hydrogen-passivated Si<sub>0.5</sub>Ge<sub>0.5</sub>(100)-(2×1) surface with a single H on every dimer atom, reaction Si-H* + MoOCl4 → Si-(MoOCl4·H)*, 1.22 nm² cell; r²SCAN+rVV10 (remark: one random arrangement of the alloy); H–Mo separation at the saddle point for the bond that forms: 1.83 Å; O–Si separation at the saddle point for the bond that forms: 1.72 Å; Si–H separation at the saddle point for the bond that breaks: 1.69 Å; lower bound on ν<sub>imag</sub> of the transition state: 43 cm-1